First-principles data

Hf₃Ti₂In (space group Cmmm), at 6 gigapascals by BLYP → calculated band-gap energy 0.00 eV
ordered In₀.₂₅Ga₀.₂₅Al₀.₅P (space group P4̄m2) by HSE06 hybrid DFT → calculated band-gap energy 2.27 eV